We ran RPBE on aluminum nitride in P6_3mc, No. 186 (B4 structure, fully relaxed (pure) shear in the (10-10)[0001] system) (remark: the same calculation in r2SCAN missed its lab check; in r2SCAN an instability sets in before the peak) and found that its theoretical shear strength at the first true-stress peak is 27.2 GPa.